Computed values

r2SCAN+rVV10 gives aluminum replacing nickel (site 1 of 2) in α-NiMoO4 (1 of 4 replaced) a substitution energy of -3.73 eV.